Simulation summary

At the rev-vdW-DF2 level, rhombohedral Ga₂SSe₂ (R3m) (remark: doubtful: the cells may differ in a second way, such as a distortion that only some of them made, so their differences needn't come from the stated change) shows an elastic constant C13 of 15.01 GPa, an elastic constant C33 of 44.81 GPa and an elastic constant C44 of 10.73 GPa.